First-principles data

PBEsol+U run on CdSb-type ZnAs(001), thickness t = 11.5 Å (remark: doubtful: it includes the strain energy of another functional's geometry) finished: surface energy = 0.51 J/m2
PET-OMat-S (machine-learned potential) run on Sc2AlN3(10-10) in P-3m1, thickness t = 10.7 Å finished: surface energy = 2.76 J/m2
MACE-MPA-0 (machine-learned potential) run on CdZnSSe(11-20) in R3m, thickness t = 12.0 Å finished: surface energy = 0.18 J/m2
r²SCAN+D3(BJ) run on Na2Be2O3(001) in P2_1/c, thickness t = 12.3 Å finished: surface energy = 1.19 J/m2
WC run on NbBi(110) in I4_1md, thickness t = 4.1 Å (remark: doubtful: it includes the strain energy of another functional's geometry) finished: surface energy = 0.97 J/m2
PBE+D3 run on KRbAu2 in Fm-3m, (110) surface, 14.5 Å film finished: surface energy = 0.45 J/m2
MACE-MPA-0 (machine-learned potential) run on body-centered cubic V(110), thickness t = 12.6 Å finished: surface energy = 2.50 J/m2; vs experiment: V (bcc, Im-3m): mean surface energy = 2.5 J/m²
DFT (PBE) run on ordered Ga0.8Al0.2As(11-20) in R3m, thickness t = 4.1 Å finished: surface energy = 0.46 J/m2
PBE+D3 run on B2 RbBr(110), thickness t = 17.3 Å (remark: doubtful: it includes the strain energy of another functional's geometry) finished: surface energy = 0.30 J/m2
DFT-LDA run on MgZn2O3(11-20) in P3m1, thickness t = 6.4 Å finished: surface energy = 1.35 J/m2
DFT-LDA run on IrNiSi2(110) in Pmm2, thickness t = 8.9 Å (remark: doubtful: it includes the strain energy of another functional's geometry) finished: surface energy = 1.63 J/m2
MACE-MPA-0 (machine-learned potential) run on TiSiO4(100) in Cmmm, thickness t = 12.5 Å finished: surface energy = 0.56 J/m2
EAM (force field) run on Mg3Au(0001) in P6_3/mmc, thickness t = 12.7 Å finished: surface energy = 0.36 J/m2
MACE-MPA-0 (machine-learned potential) run on In3NPAs in P3m1, (11-20) surface, 4.0 Å film finished: surface energy = 0.32 J/m2
DFT-LDA run on RhGe in Pnma, (001) surface, 13.0 Å film (remark: doubtful: it includes the strain energy of another functional's geometry) finished: surface energy = 1.91 J/m2
DFT-LDA run on Si4CGe3 in Cm, (010) surface, 9.2 Å film finished: surface energy = 1.06 J/m2
DFT (PBE) run on L11 NiCu(11-20) in R-3m, thickness t = 5.0 Å finished: surface energy = 2.01 J/m2
DFT (PBEsol) run on Sc2YN3(10-10) in P-3m1, thickness t = 11.3 Å finished: surface energy = 3.12 J/m2
DFT (PBE) run on zincblende AlP(110) in F-43m, thickness t = 7.7 Å (remark: doubtful: it includes the strain energy of another functional's geometry) finished: surface energy = 0.89 J/m2
DFT-LDA run on YCuAs2(100) in P4/nmm, thickness t = 7.7 Å (remark: doubtful: it includes the strain energy of another functional's geometry) finished: surface energy = 1.35 J/m2
WC run on antifluorite Na2O(111), thickness t = 19.2 Å (remark: doubtful: it includes the strain energy of another functional's geometry) finished: surface energy = 0.36 J/m2
MACE-MPA-0 (machine-learned potential) run on Y2ScInN4(100) in I-4m2, thickness t = 7.2 Å finished: surface energy = 0.97 J/m2
PET-MAD-S 1.6 (machine-learned potential) run on ordered Mg0.25Cd0.75O(010) in Cm, thickness t = 7.1 Å finished: surface energy = 1.00 J/m2
DFT (PBE) run on TlSe in I4/mcm, (101) surface, 10.3 Å film (remark: doubtful: it includes the strain energy of another functional's geometry) finished: surface energy = 0.26 J/m2